DFT results

interstitial H in a stack of amorphous HfO2 between TiN(001) electrodes, 3.2 Å inside the electrode from interface 1, 8.6×10¹³ per cm²
functional: DFT-r2SCAN
remark: one site in one model; only its sign was checked against measurements
shift of the electron barrier (positive if the effective work function rises): 0.00 eV